Sr3Fe2IrO9 (P-3m1) / r2SCAN with spin–orbit coupling / orbital magnetic moment of iron with spins along c: 0.018 μ_B / orbital magnetic moment of iridium with spins along c: -0.005 μ_B / m_orb(Fe) for M ∥ a: 0.017 μ_B / m_orb(Ir) for M ∥ a: -0.006 μ_B
La2Ru3Al (P63/mmc) / r2SCAN with spin–orbit coupling / orbital magnetic moment of ruthenium with spins along c: 0.058 μ_B / orbital magnetic moment of aluminum with spins along c: -0.001 μ_B / m_orb(La) for M ∥ a: -0.010 μ_B / m_orb(Ru) for M ∥ a: 0.058 μ_B / m_orb(Al) for M ∥ a: -0.004 μ_B
Ti4MnPd15 (P4/mmm) / r2SCAN with spin–orbit coupling / orbital magnetic moment of manganese with spins along c: 0.013 μ_B / m_orb(Mn) for M ∥ a: 0.013 μ_B
CoIr2 (Cmcm) / r2SCAN with spin–orbit coupling / μ_orb of Co (spins ∥ [1 0.14 0]): 0.079 μ_B
Co2Hf3Ir (P4/mmm) / r2SCAN with spin–orbit coupling / orbital magnetic moment of iridium with spins along c: 0.013 μ_B / m_orb(Ir) for M ∥ a: 0.024 μ_B
Cu2GdLuO2S2 (P4mm) / r2SCAN with spin–orbit coupling / orbital magnetic moment of gadolinium with spins along c: 0.017 μ_B / m_orb(Gd) for M ∥ a: 0.016 μ_B
La2MnO6Zn (C2/m) / r2SCAN with spin–orbit coupling / μ_orb of Mn (spins ∥ [−0.61 1 −0.58]): -0.014 μ_B / μ_orb of Mn (spins ∥ [0.82 1 0.66]): -0.014 μ_B
Br5IRb2Tc (I4mm) / r2SCAN with spin–orbit coupling / orbital magnetic moment of technetium with spins along c: 0.024 μ_B / m_orb(Tc) for M ∥ a: 0.051 μ_B
Sr2Ag2IrO6 (C2/m) / r2SCAN with spin–orbit coupling / orbital moment μL of Ir with magnetisation parallel to [304]: -0.024 μ_B / orbital moment μL of Ir with magnetisation parallel to [3 0 −2]: -0.011 μ_B
Ca2CoC (I-42d) / r2SCAN with spin–orbit coupling / μ_orb of Co (spins ∥ [0 1 0.20]): 0.045 μ_B / m_orb(Co) for M ∥ a: 0.045 μ_B
FePd3 (P6_3/mmc) / r2SCAN with spin–orbit coupling / orbital magnetic moment of iron with spins along c: 0.061 μ_B / orbital magnetic moment of palladium with spins along c: 0.033 μ_B / m_orb(Fe) for M ∥ a: 0.069 μ_B / m_orb(Pd) for M ∥ a: 0.031 μ_B
LiO6Si2V (C2/c) / r2SCAN with spin–orbit coupling / μ_orb of V (spins ∥ [1 0 −0.54]): -0.038 μ_B
Ba3LiO9Ru2 (Cmcm) / r2SCAN with spin–orbit coupling / m_orb(Ru) for M ∥ a: -0.045 μ_B / orbital magnetic moment of ruthenium with spins along c: -0.019 μ_B
Fe2Ir3Rh3 (Pmmm) / r2SCAN with spin–orbit coupling / orbital magnetic moment of iron with spins along c: 0.073 μ_B
Co5Fe2Ti (I4/mmm) / r2SCAN with spin–orbit coupling / orbital magnetic moment of titanium with spins along c: -0.020 μ_B / orbital magnetic moment of iron with spins along c: 0.052 μ_B / m_orb(Ti) for M ∥ a: -0.016 μ_B / m_orb(Fe) for M ∥ a: 0.051 μ_B
Sr2Co2GaC (Immm) / r2SCAN with spin–orbit coupling / orbital moment μL of Co with magnetisation parallel to [140]: 0.058 μ_B